Computed values

We ran HSEsol on gallium orthotantalate (#7) and found that its magnetic moment is 0.00 μB/atom.
When Gd6PtAu2 (#189) is calculated with GGA-PBE, the magnetic moment is 5.12 μB/atom.
When Cs2Zn3N2S (#4) is calculated with r2SCAN meta-GGA, the magnetic moment is 0.00 μB/atom.
When CuFeO(AsO4) (#58) is calculated with r2SCAN meta-GGA, the magnetic moment is 0.00 μB/atom.
When Rb2AgIrBr6 (#225) is calculated with HSEsol, the magnetic moment is 0.00 μB/atom.
When LiFe6PdN2 (Immm) is calculated with r2SCAN meta-GGA, the magnetic moment is 1.68 μB/atom.
We ran r2SCAN meta-GGA on KBa2CuO4 (#139) and found that its magnetic moment is 0.00 μB/atom.
When K2SnBr6 (P21) is calculated with GGA-PBEsol, the magnetic moment is 0.00 μB/atom.
We ran r2SCAN meta-GGA on Zr5RhSb3 (#193) and found that its magnetic moment is 0.00 μB/atom.
We ran r2SCAN meta-GGA on erbium oxide hydroxide (#11) (remark: 4f moments left out) and found that its magnetic moment is 0.00 μB/atom.
We ran r2SCAN meta-GGA on Na2HgSnS4 (#82) and found that its magnetic moment is 0.00 μB/atom.
When LiAg2VO4 (#112) is calculated with r²SCAN+rVV10, the magnetic moment is 0.00 μB/atom.
When NbRhSb (F-43m) is calculated with GGA-PBE, the magnetic moment is 0.28 μB/atom.
When Sr2TmNbO6 (#44) is calculated with HSE06 hybrid DFT (remark: 4f moments left out), the magnetic moment is 0.00 μB/atom.
We ran r²SCAN+rVV10 on BaBiSe2F (#129) and found that its magnetic moment is 0.00 μB/atom.
When Ag2BaGaTe4 (I-42m) is calculated with r2SCAN meta-GGA, the magnetic moment is 0.00 μB/atom.
When iron(III) vanadate (#63) is calculated with r²SCAN+U, the magnetic moment is 0.00 μB/atom.
When RaPdI6 (R-3) is calculated with r²SCAN+rVV10, the magnetic moment is 0.00 μB/atom.
When CsTl2AlF6 (I4/mmm) is calculated with r2SCAN meta-GGA, the magnetic moment is 0.00 μB/atom.
We ran r²SCANh on CsRu(PO4)2 (#147) and found that its magnetic moment is 0.00 μB/atom.
When CaEuZr2O6 (Pmn21) is calculated with r2SCAN meta-GGA (remark: the magnetic order is undecided), the magnetic moment is 0.70 μB/atom.
We ran HSEsol on CuSiB6 (#60) and found that its magnetic moment is 0.00 μB/atom.
We ran r²SCAN+rVV10 on Tl2Ba2O3 (#166) and found that its magnetic moment is 0.00 μB/atom.
When Li2CoSnO4 (#119) is calculated with r²SCAN+U, the magnetic moment is 0.00 μB/atom.
When Tl2PtAs2S6 (#147) is calculated with rev-vdW-DF2, the magnetic moment is 0.00 μB/atom.
When Sr5Sb3 (#193) is calculated with GGA-PBE, the magnetic moment is 0.11 μB/atom.
When simple hexagonal elemental phosphorus is calculated with GGA-PBE, the magnetic moment is 0.00 μB/atom.
When Mn2Al2O5(OH)3 (#6) is calculated with r²SCAN+rVV10, the magnetic moment is 0.00 μB/atom.
When TlInTe2 (P42/mmc) is calculated with GGA-PBE, the magnetic moment is 0.00 μB/atom.
When Sr3RhO6 (#167) is calculated with r2SCAN meta-GGA, the magnetic moment is 0.00 μB/atom.
When Y(OH)F2·H2O (#62) is calculated with r²SCAN+rVV10, the magnetic moment is 0.00 μB/atom.
When PbFCl-type calcium hydride chloride is calculated with r²SCAN+rVV10, the magnetic moment is 0.00 μB/atom.